Computed values

CCSD(T)//ωB97X-D3(BJ) run on the gas-phase dissociative ionization e⁻ + SiH2(OMe)2 → SiH2(OMe) + OCH3⁺ (rearranged) + 2 e⁻ (remark: not checked against measurements) finished: thermochemical threshold energy at 0 K = 12.25 eV
B2GP-PLYP-D3(BJ)//ωB97X-D3(BJ) run on gas-phase dissociative ionization e⁻ + ZnEt2(OH2) → ZnEt(OH2)⁺ + C2H5 + 2 e⁻ (remark: not checked against measurements) finished: thermochemical threshold energy at 0 K = 8.25 eV
ωB97M-V//ωB97X-D3(BJ) run on the gas-phase dissociative ionization e⁻ + Hf(OH) → Hf⁺ + OH + 2 e⁻ (remark: not checked against measurements; spin-contaminated; an atom's spin-orbit lowering may be too small) finished: thermochemical threshold energy at 0 K = 12.10 eV
B2GP-PLYP-D3(BJ)//ωB97X-D3(BJ) run on gas-phase dissociative ionization e⁻ + ZnEt(tBu) → Zn(tBu) + C2H5⁺ + 2 e⁻ (remark: not checked against measurements) finished: thermochemical threshold energy at 0 K = 10.70 eV